Calculated properties

NbW$_6$Al (C2/m) | AM05 | density of states within about 0.4 eV of the Fermi level 0.635 states/eV per atom